Q: What does PBEsol give for MoAl2 in Cmmm?
A: The formation enthalpy is -0.16 eV/atom.

Q: What does r²SCAN give for TaIrSi in F-43m?
A: The K0 is 230 GPa.

Task: estimate the EAM (force field) result for MoCuAl4 in P4/mmm (remark: doubtful: it relaxed to a cell whose proportions differ from the given one's by over 8%; without LO-TO splitting).
Answer: ω_max(Γ) 273 1/cm

Q: What does r²SCAN give for Y3PdMg2 in P4/mmm?
A: The formation enthalpy is -0.38 eV/atom.

Q: What does r²SCAN give for Cu3Sc2InO6 in C2/m?
A: The calculated Eg is 2.08 eV.

Task: estimate the rVV10 result for Bi3SbSe2Te4 in R3m ([1-100] axis strained uniaxially by +1.5%).
Answer: calculated Eg 0.23 eV

Q: What does HSE06+D3 give for BeSe in P4/nmm?
A: The mean atomic volume is 18.7 Å³ per atom.

Q: What does r²SCAN give for AcLaTl2Se2S2 in P2/m (+0.75% shear strain between [010] and [100])?
A: The ΔE vs. the undeformed cell is 0.138 meV per atom and the tangential stress is 0.183 GPa.

Q: What does r²SCAN+D3(BJ) give for AsTe2 in C2/m?
A: The crystal density is 6.242 g/cm³, the mean NN distance is 2.740 Å, the cell length a is 15.07 Å, the cell length b is 4.017 Å, the length of lattice vector c is 5.895 Å and the conventional unit cell angle β is 100.1 °.

Q: What does SG4 give for CaBiAsO6 in P312 (under biaxial strain of +1% in the (11-20) plane, other dimensions fixed)?
A: The direction-averaged optical dielectric constant is 4.268 and the directionally averaged long-wavelength refractive index is 2.066.

Task: estimate the SevenNet-l3i5+D3(BJ) (machine-learned potential) result for LaHfNbO6 in P-31c.
Answer: mean atomic volume 14.3 Å³ per atom

Q: What does vdW-DF-cx give for CsRbLi2Te2 in P4mm?
A: The calculated Eg is 2.32 eV.

Q: What does HSE06 give for La4Zn in I4/mmm?
A: The calculated Eg is 0.00 eV.

Q: What does PET-MAD-S 1.6 (machine-learned potential) give for CdHg5S2Se4 in P1 ((001) in-plane biaxial strain of +1%)?
A: The ΔE vs. the undeformed cell is 1.419 meV per atom and the mean biaxial stress (tension positive) is 0.745 GPa.

Q: What does HSE06 give for cubic Mn2FeGa ((001) in-plane biaxial strain of -2%)?
A: The D(E) averaged from about 0.2 eV below to about 0.2 eV above EF is 0.372 states/eV per atom, the spin polarisation of the electronic states near the Fermi level is -41.33 % and the largest local magnetic moment (spin contribution) is 4.325 μB.

Task: estimate the r²SCAN result for PtAgZn2 in Fm-3m.
Answer: D(E) averaged from about 0.2 eV below to about 0.2 eV above EF 0.285 states/eV per atom, average band velocity magnitude at EF 11.71 10⁵ m/s, ħω_p (directional average) 8.522 eV and direction-averaged ρλ 8.294 10⁻¹⁶ Ω m²